Simulation summary

* Ag1 O1 Se1 Y1 (space group No. 166), (11-20)-oriented surface, 7.9 Å thin film: HSE06 mean NN distance 2.349 Å, slab thickness between the outermost nuclei 7.280 Å, closest atom–atom distance 2.129 Å
* Au1 Hf4 N2 Zn1 (space group No. 187): PET-MAD-S 1.6 (machine-learned potential) lowest zone-centre optic mode frequency (negative when imaginary) 43.74 cm⁻¹
* Cl1 F5 K1 Re1 (space group No. 107): PBEsol magnetization M 0.25 μB/atom
* InGaSeTe (space group P63mc), sheet, 2 layers: LDA (remark: doubtful) conduction band minimum below the vacuum level 4.94 eV
* Ba1 O4 Sn1 Sr1 (space group No. 63): TPSS (remark: doubtful: it includes the strain energy of another functional's geometry) alloy formation enthalpy from the I4/mmm parent compounds Ba$_2$SnO$_4$ and Sr$_2$SnO$_4$ 11.27 meV per atom
* Ga4 Pd1 Sc5 (space group No. 123), point defect Sc$_{\mathrm{Pd}}^{0}$, 40-atom supercell, referenced to the pure elements: SOGGA (remark: doubtful: it includes the strain energy of another functional's geometry) formation enthalpy 2.32 eV
* Ga4 Sb2 Sn1 Te1 (space group No. 121), point defect Se$_{\mathrm{Te}}$, on 1 of 4 sublattice sites: HSE06 energy of substitution -0.19 eV
* LiBaAs (space group P-6m2), Sr substituting for Ba, 1 in 8: DD-RSH-CAM calculated widest gap in the density of states around E$_F$ 1.333 eV, calculated gap between the highest occupied and lowest unoccupied levels 1.333 eV
* Cu4SiGeTe6 (space group Cm): PBEsol bulk elastic modulus 60 GPa
* Li2NiIn (space group F-43m), Co substituting for Ni, 25% Co: r²SCAN (remark: doubtful) relative change in volume per atom 1.340 %
* Ag2 Au1 S2 (space group No. 139), (101)-oriented surface, 10.8 Å thin film: MACE-MPA-0 (machine-learned potential) surface formation energy 0.23 J/m2
* NiTe (space group I4/m), (100) surface, 4.5 Å film: r²SCAN density of states within about 0.2 eV of the Fermi energy 0.895 states/eV per atom
* bismuth oxyselenide (space group No. 139), point defect Ru$_{\mathrm{Bi}}$, doped with 10% ruthenium: GAM total magnetic moment per cell 1 μ_B, highest spin moment of any atom 0.950 μ_B
* Al6 Co1 Cu3 Ni2 (space group No. 65), point defect Cd$_{\mathrm{Al}}$ (8-fold site), doped with 16.7% cadmium: HSE06 density of states within about 0.4 eV of the Fermi energy 0.222 states/eV per atom, spin polarization ratio near the Fermi energy -13.39 %, total magnetic moment per cell 1.457 μ_B, highest spin moment of any atom 1.498 μ_B
* As1 Bi3 Sc8 Te4 (space group No. 166), point defect P$_{\mathrm{Te}}$ (site 1 of 2), on 1 of 8 sublattice sites: r2SCAN+SOC density of states within about 0.4 eV of the Fermi energy 0.519 states/eV per atom
* Ba2N2F (space group C2/c): vdW-DF-C09 density of states within about 0.4 eV of the Fermi energy 0.357 states/eV per atom